DFT (r2SCAN) predicts that a Ga atom (bonded to 4 O; 1.69 Å from the defect) at an O vacancy (charge +2; the missing O was bonded to 1 In and 2 Ga; nearest metals Ga at 1.7 Å, Ga at 1.8 Å, In at 2.1 Å, Ga at 3.0 Å and Ga at 3.2 Å) in amorphous In-Ga mixed oxide with a molar In-to-Ga ratio of 1:1 (remark: such values missed their lab check; a learned potential made the glass) has a C_Q (e²qQ/h) of ⁷¹Ga of 15.3 MHz and a ηQ of 0.28.

LAK on r2SCAN geometries predicts that a Ga atom (bonded to 5 O at 1.87 to 2.02 Å) in amorphous phase of In-Ga-Zn-O with 2:1:1 cation stoichiometry (quenched, defect-free, sample ID 3) (remark: such values missed their lab check; a learned potential made the glass; the sign means little, as η is near 1) has a C_Q (e²qQ/h) of ⁷¹Ga of 16.9 MHz.